transition-state theory on r2SCAN+rVV10 (no better than guessing on published processes) gives the initial uptake of bis(ethylcyclopentadienyl)ruthenium after the inhibitor butylphosphonic acid (100 Pa; a layer with a one-molecule gap in each cell wherever it stays, which leaves SiOCH with none) on amorphous WO3 with 4.1 OH per nm² (a model of tungsten's native oxide) versus methylated amorphous SiO2 (a model of SiOCH), with 2.8 Si-CH3 and 1.4 OH per nm² (10 Pa precursor partial pressure) (remark: this method missed its lab check on sticking probabilities; first steps on ideal surfaces, not a film's selectivity; one patch of a glass that a learned potential made; the limits are for a further step that takes 1 s or no time; the slab may have a lower form; this approach missed its lab check on selectivity; uptake on SiOCH may be too high; uptake on oxidised W is rough) a log₁₀ of uptake rate on oxidized W over SiOCH (lower limit, 150 °C) of 12.8 and an upper bound on log10(r<sub>ox</sub>-W/r_SiOCH) at 150 °C of 22.8.